Calculated properties

| Crystal | Case | Functional | Remark | Result |
|---|---|---|---|---|
| gaseous GeH3(NMe2) | name: (dimethylamino)germane | CCSD(T)//ωB97X-D3(BJ) | not checked against measurements | vertical ionization potential 8.41 eV; IE_ad 7.82 eV |
| gaseous Ge2 | name: digermanium | PBE0-D3(BJ)//ωB97X-D3(BJ) | not checked against measurements | vertical ionization potential 7.54 eV; IE_ad 7.52 eV; E(neutral) − E(anion) with both at the neutral equilibrium geometry 1.86 eV; EA_adiab 1.86 eV; anion vertical detachment energy 1.96 eV |